Calculated properties

We ran ωB97M-V/C-PCM//B3LYP-D4 on the oxidation by aqueous H$_2$O$_2$ plus HCl of the Si-Si back bond of SiH(OH)-Si on an edge of an H-capped Si10 cluster ((100) model) (multi-step oxidation pathway, 3 extra explicit waters, 1 mol L⁻¹ pre-associated etchant) (remark: this method missed its lab check) and found that its activation free energy at 25 °C (largest rise from the reactants or any earlier minimum) is 107.8 kJ/mol and its decadic logarithm of the Eyring–Polanyi rate per bond in s⁻¹ at 25 °C with the pre-formed etchant complex at 1 mol dm⁻³ is -6.1.
We ran PBEsol on rescaled r²SCAN geometries on the Rh-N pair (Rh on Cu's site and interstitial N) in Cu (copper) (Fm$\bar{3}$m) (separated by 3.09 Å, 3 host atoms adjacent to both, 6 Cu around N, 108-site supercell) (remark: not checked against measurements) and found that its E$_b$ (positive if bound) is -0.064 eV.
When SF$_4$ on clean monoclinic ZrO$_2$($\bar{1}$11) (coverage 0.75 per nm², reacted: split into SF3 (on O and Zr) and F (on Zr), 1 S-F bond opened) is calculated with rev-vdW-DF2//r²SCAN+rVV10 (remark: not checked against measurements; other products may be lower), the reactive adsorption energy relative to the gas-phase molecule (negative = exothermic) is -2.66 eV.
We ran CCSD(T)//ωB97X-D3(BJ) on the gas-phase ion-pair formation e⁻ + SiF2(SMe) → SiF2⁻ + SMe⁺ (rearranged) + e⁻ (remark: not checked against measurements) and found that its thermochemical threshold at 0 K is 9.22 eV.
When a P atom occupying an O lattice site in β-gallium(III) oxide (O site, CN = 3 (Ga), d$_{avg}$ = 1.91 Å, M = 1 μB (q = +2), 0 μB (q = +1), metastable at q = +1) is calculated with DFT-HSE06 (remark: one charge is never the lowest (negative U); such values missed their lab check), the emission bandwidth at 0 K for electron capture by a center of charge +2 is 0.51 eV.
We ran DFT-r2SCAN on a P atom occupying a Te lattice site neighboring the Cd vacancy in sphalerite-type cadmium telluride (C3v-symmetric defect, net charge -2) and found that its average distance between the defect P and its 3 neighbouring Cd atoms in a supercell of 64 lattice sites sampled at a single k-point is 2.522 angstrom and its net spin magnetic moment is 1 μ_B.
We ran LAK on r²SCAN geometries on an O atom (bonded to 1 In, 1 Ga and 1 Zn; 2.63 Å from the defect) at two interstitial H from a split H2 (charge 0; as one H on metal and a hydroxyl; the metals nearest to either H are Zn at 1.6 Å, Zn at 1.9 Å, Ga at 2.3 Å, Zn at 2.5 Å and In at 2.7 Å) in amorphous 3:1:2 indium-gallium-zinc oxide (remark: such values missed their lab check; a learned potential made the glass; includes a lasting rearrangement of the glass) and found that its C_Q (e²qQ/h) of ¹⁷O is 4.31 MHz.
We ran r²SCAN on r²SCAN+rVV10 geometries on a surface O atom (bonded to 2 Zn, and to W of the adsorbate; level with the adsorbate-free surface's top heavy atom) beside the adsorbed product of the step WF5* → WF4* + F* (earlier: WF6 dissociates at its bond to F) on bare wurtzite ZnO(10-10) (coverage 0.75 per nm²) (remark: the product may have lower forms) and found that its Bader charge on O in the ground state is -1.22 e.
We ran ωB97M-V//ωB97X-D3(BJ) on the gas-phase reactant complex of Ti(N(CH$_3$)$_2$)4 + H$_2$O$_2$ -> Ti(N(CH$_3$)$_2$)3(OOH) + HN(CH$_3$)$_2$ (protolysis) (total electron spin 0) (remark: not checked against measurements) and found that its ΔH_298 with respect to the isolated reactants is -34.4 kJ/mol.
We ran DFT-PBEsol on Ba-doped polar orthorhombic Hf$_{0.5}$Zr$_{0.5}$O$_2$ (Pca2₁) with Ba on 6.25% of cation sites and charge-compensating vacancies on 3.12% of O sites ((001) epitaxial film, biaxial strain of +2%, alloy modelled by one Hf$_{15}$Zr$_{15}$Ba$_2$O$_{62}$ SQS, spatially uniform switching by oxygen transit through the metal planes, via Pbcm) (remark: the same calculation in r2SCAN+rVV10 missed its lab check; real films switch at far lower fields) and found that its theoretical intrinsic coercivity from the steepest slope of the polarization-reversal path, forward is 16.3 MV/cm and its intrinsic coercive field for backward switching, from the steepest slope of the energy path is 16.5 MV/cm.
We ran G0W0@ωB97X-D3(BJ)//ωB97X-D3(BJ) on gaseous Co(CO)(NO)(PMe3) (name: carbonyl(nitrosyl)(trimethylphosphine)cobalt) (remark: not checked against measurements; spin-contaminated) and found that its BE of occupied level 1 (levels counted from the highest, degeneracies grouped) is 7.1 eV, its BE of occupied level 2 (levels counted from the highest, degeneracies grouped) is 7.3 eV, its BE of occupied level 3 (levels counted from the highest, degeneracies grouped) is 7.4 eV, its BE of occupied level 4 (levels counted from the highest, degeneracies grouped) is 7.7 eV, its BE of occupied level 5 (levels counted from the highest, degeneracies grouped) is 7.8 eV and its BE of occupied level 6 (levels counted from the highest, degeneracies grouped) is 7.9 eV.
We ran HSE06 on r²SCAN geometries on an In atom (bonded to 5 O; 3.96 Å from the defect) at an O vacancy holding one H (charge +1; as H on metal; the missing O was bonded to 2 In and 1 Ga; nearest metals In at 2.0 Å, Ga at 2.0 Å, In at 2.1 Å, Ga at 3.2 Å and Zn at 3.6 Å) in amorphous 2:1:2 indium-gallium-zinc oxide (remark: such values missed their lab check, which had only other elements; a learned potential made the glass; includes a lasting rearrangement of the glass; the sign means little, as η is near 1) and found that its ¹¹⁵In NQCC (C_Q) is -158 MHz.
When H interstitial in amorphous In-Al-Zn-O (In:Al:Zn = 3:1:2) (charge -1, H coordinated by 2 In (1.81 Å, 2.20 Å), nearest-neighbour O of H at 2.45 Å) is calculated with DFT-r2SCAN (remark: a learned potential made the glass; this method's wavenumbers just missed their lab check), the highest harmonic wavenumber of H is 1453 1/cm and the q$_{Bader}$(H) is -0.41 e.
We ran rev-vdW-DF2 on an ordered monolayer of the alkene C13H27N (Si-H* + R-CH=CH2 → Si-CH2CH2R*, R = 11-aminoundecyl) on hydrogen-terminated silicon (111) surface with a single hydrogen atom on every outermost silicon atom (surface density 5.21 molecules per nm², 2 in each cell) (remark: this kind of calculation missed its lab check) and found that its monolayer thickness d between the uppermost atoms of the uncoated substrate and of the molecules, neglecting H is 14.6 angstrom.
We ran DFT-r2SCAN on an In atom (bonded to 5 O; 3.43 Å from the defect) at an O vacancy holding one H (charge -1; as H on metal; the missing O was bonded to 2 In and 1 Zn; nearest metals In at 1.4 Å, In at 2.0 Å, Zn at 3.1 Å, Zn at 3.2 Å and In at 3.7 Å) in amorphous InZnO_x (In/Zn = 2/1) (remark: not checked against measurements; a learned potential made the glass; metals trap two of the electrons, and in HSE06 such forms are almost never as stable as charge +1; includes a lasting rearrangement of the glass; without the cell's charged background, about 0.2 eV higher per unit of positive charge; with the core hole its sign may differ) and found that its initial-state indium 1s core-electron binding energy minus its mean value in the film without defects is 0.19 eV and its In 1s BE shift (initial state only, same atom, defective minus pristine) is -0.12 eV.
When a free-standing ($\bar{1}$11) slab of monoclinic (P21/c) ZrO$_2$ with 6 cation layers (2 H$_2$O per face per 44 Å² cell, 2 La_Zr and 1 O vacancy, second-layer cation dopants) is calculated with r²SCAN+rVV10 (remark: not checked against measurements), the site-averaged lanthanum effective coordination number is 7.05, the average La bond length is 2.406 angstrom, the mean net atomic charge of La from Bader analysis is 2.13 e, the La–La NN distance is 3.69 angstrom, the shortest La–vacancy distance d(La–V_O) is 3.48 angstrom and the change in bond vectors far from the dopant atoms (mean) is 0.06 angstrom.